Calculated properties

| Crystal | Space group | System | Functional | Result |
|---|---|---|---|---|
| Sn₃In | Pm3̄m | - | DFT-PBE | lattice constant a 4.814 Å |
| AlBP₂ | P4̄m2 | neutral Bᵢ center, 32-atom supercell | DFT-r2SCAN | net spin moment of the cell 1 μB; largest spin moment on one atom 0.055 μB |